At the HSE06 level, an O vacancy in the interfacial region between Al2O3 and the Ga-terminated GaAs(001) substrate (0.1 Å into the amorphous Al2O3 from interface 2, the lower cation-terminated (001) face of GaAs against Al2O3, at a site bonded to 1 Al + 2 Ga) (remark: one site in one model; this method missed its lab check) shows an isotropic HFCC (69Ga) of the atom with the largest spin population, charge state -1 of 3902.1 MHz.